First-principles data

We ran r2SCAN+rVV10 on monoclinic Ba8As3P2 (space group P2/m) and found that its E above hull is 94 meV per atom, its E_coh is 3.80 eV/atom and its density is 4.28 g cm⁻³.
When monoclinic Mg2In6Sn (space group C2/m) is calculated with r²SCAN, the E above hull is 81 meV per atom.
When hexagonal BaRh2Sn (space group P63/mmc) is calculated with r²SCAN, the E above hull is 23 meV per atom.
When tetragonal Mn2ZnGa (space group P4/mmm) is calculated with r²SCAN, the E above hull is 36 meV per atom.